Simulation summary

1. clean Si(001)-(2×1), reaction SnCl4(g) → SnCl3* + Cl* (dissociative adsorption; the two halves go to the two atoms of one dimer) at whichever two nearby dimer atoms give the lowest path (bare Si and bare Si), 2.36 nm² cell: r2SCAN+rVV10 (remark: not checked against measurements) reaction energy from separated reactants to product -3.57 eV
2. surface reaction SiH3CH3_ads → CH3_ads + SiH3_ads on NiSi2(111), Si termination: RPBE//rev-vdW-DF2 (remark: not checked against measurements) ΔE_rxn (species adsorbed separately) -0.67 eV
3. reaction CH2C(CH2)CH2O* + O* → CH2C(CH2)CHO* + OH* on the Ru(10-11) surface: optB88-vdW//rev-vdW-DF2 (remark: not checked against measurements) ΔE_rxn (species adsorbed separately) 0.06 eV
4. the reaction Pt(CH3)* + H* → Pt* + CH4* on Pt(111): r2SCAN+rVV10//rev-vdW-DF2 (remark: this method puts whole depositions too far uphill) ΔE_rxn (species adsorbed separately) 0.49 eV
5. the reaction BCl2* → BCl* + Cl* on Mo(110) precovered with 23.2 B per nm², 1.12 nm² cell: RPBE//rev-vdW-DF2 (remark: not checked against measurements) ΔE_rxn (species adsorbed separately) -0.85 eV
6. SiClF* → SiCl* + F* on C49 TiSi2(021) (Si-terminated, a < c < b setting): RPBE//rev-vdW-DF2 (remark: not checked against measurements) ΔE_rxn (species adsorbed separately) -0.09 eV
7. amorphous SiO2 with 4.1 OH per nm², reaction O-[C3H9Si]* + RuCp2 → O-Ru(C5H5)* + [C3H9Si]C5H5 (RuCp2 = bis(cyclopentadienyl)ruthenium) at a full inhibitor layer of (dimethylamino)trimethylsilane (bound by SiMe3(NMe2) + H* → SiC3H9* + C2H7N; 2.8 per nm²), 1.45 nm² cell: r2SCAN+rVV10 (remark: not checked against measurements; one patch of a glass that a learned potential made; the slab has a lower form) final-state energy with products adsorbed, relative to reactants at infinite separation 2.39 eV, overall reaction energy, separated reactants to separated products 3.57 eV
8. the reaction Ta(CH3)3Cl2* + AlCl3* → Ta(CH3)3Cl* + AlCl4* on Al-terminated Al3Ta(110): RPBE//rev-vdW-DF2 (remark: this method puts whole depositions too far uphill; an adsorbed state has a lower form, perhaps behind a barrier) ΔE_rxn (species adsorbed separately) -0.70 eV
9. SiBr3* dissociation to SiBr2* + Br* over the hexagonal MoSi2(10-11) surface with Si termination: rev-vdW-DF2 (remark: not checked against measurements; the surface itself rearranges) ΔE_rxn (species adsorbed separately) -0.94 eV
10. clean W(110) surface, reaction ZrCp(NMe2)3 → Zr(C5H5)(NMe2)2* + NMe2* (ZrCp(NMe2)3 = (cyclopentadienyl)tris(dimethylamido)zirconium), 1.13 nm² cell: r2SCAN+rVV10 (remark: not checked against measurements) annealed-surface reaction energy, separated reactants to adsorbed products -4.48 eV
11. β-Si3N4(0001) slab carrying 6.0 OH and 6.0 NH surface groups per nm², reaction O-H* + HfCp2Me2 → O-Hf(C5H5)Me2* + CpH (HfCp2Me2 = bis(cyclopentadienyl)dimethylhafnium), 1.50 nm² cell: rev-vdW-DF2//r2SCAN+rVV10 (remark: not checked against measurements; the slab has a lower form) final-state energy with products adsorbed, relative to reactants at infinite separation -0.62 eV, overall reaction energy, separated reactants to separated products -0.33 eV, product desorption energy 0.29 eV
12. the reaction NH2NH* → NH2* + NH* on Rh(111): r2SCAN+rVV10//rev-vdW-DF2 (remark: not checked against measurements; the slab's lower magnetic state isn't used) ΔE_rxn (species adsorbed separately) -1.28 eV